DFT results

r2SCAN+D3(BJ) predicts that monoclinic PtSeSO₈ [Cm] (-0.8% isotropic strain within the (010) plane) has a longest center-to-vertex distance in the O coordination polyhedron of 1.717 Å. r2SCAN+rVV10 gives GeO [Imm2] (at 2 GPa) a longest center-to-vertex distance in the O coordination polyhedron of 1.949 Å and a volume strain εV of -12.40 %. r²SCAN gives post-perovskite MgGeO₃ (-1% isotropic strain within the (100) plane) a longest center-to-vertex distance in the O coordination polyhedron of 2.025 Å and an ε⊥ (normal to the (100) plane) of 0.246 %. r²SCAN predicts that monoclinic NaO₃ [P2₁] (under uniaxial strain of -0.5% in the [001] direction) has a longest center-to-vertex distance in the O coordination polyhedron of 1.352 Å and a mean lateral strain ε_lat of 0.189 %. r²SCAN gives Sr2OI2 [Ibam] (-1% biaxial strain in the (100) plane) a longest center-to-vertex distance in the O coordination polyhedron of 2.374 Å and an ε⊥ (normal to the (100) plane) of 1.801 %. r²SCAN gives V3GaO8 [Cm] (-3.6% uniaxial strain along [010]) a longest center-to-vertex distance in the O coordination polyhedron of 2.221 Å and a mean lateral strain ε_lat of 1.832 %. r2SCAN+D3(BJ) gives beta-SeO2 [Pmc21] a longest center-to-vertex distance in the O coordination polyhedron of 1.808 Å. r²SCAN predicts that MgV2O6 [C2/m] (-0.8% biaxial strain in the (001) plane) (remark: doubtful: this method may have relaxed the cell to another structure than the given one) has a longest center-to-vertex distance in the O coordination polyhedron of 2.330 Å and an ε⊥ (normal to the (001) plane) of 0.866 %. HSE predicts that Ca2VO3 [Immm] (+1.6% uniaxial strain along [010]) has a longest center-to-vertex distance in the O coordination polyhedron of 2.394 Å and a mean lateral strain ε_lat of -0.278 %. GGA-PBEsol gives monoclinic Gd₂Si₂O₇ [C2/m] (under 10 GPa pressure) a longest center-to-vertex distance in the O coordination polyhedron of 1.643 Å and a volume strain εV of -7.451 %. r²SCAN gives monoclinic Ta₆O [C2/m] (under 20 GPa pressure) a longest center-to-vertex distance in the O coordination polyhedron of 2.201 Å and a volume strain εV of -7.253 %. HSE predicts that InNbO4 [P2/c] (at 2 GPa) has a longest center-to-vertex distance in the O coordination polyhedron of 2.140 Å and a volume strain εV of -1.018 %.